DFT results

With HSE06+D3(BJ), we obtain for GaInSe₆Zn₃ (R3m) a calculated direct gap E_g,dir of 0.462 eV and a harmonic average of the effective mass of holes over crystal directions of 0.278 m_e.
Calculations on Be3Hg5S6Se2 (P3m1) with HISS yield a calculated direct gap E_g,dir of 0.730 eV and a harmonic average of the effective mass of holes over crystal directions of 0.295 m_e.
Calculations on AlN₂Sc (P3m1) with HSE yield a calculated direct gap E_g,dir of 4.437 eV.
Calculations on C₂GaO₆Rb (R-3) with DD-r²SCANH yield a calculated direct gap E_g,dir of 9.237 eV.